Calculated properties

tetragonal Ta3Ca2Na2O10 in I4/mmm by r2SCAN+rVV10 => mass per unit volume 6.27 g/cc, E_compound − E_competing phases 78 meV atom⁻¹, cohesive energy 6.55 eV/atom, Fermi-level density of states 0.09 per eV per atom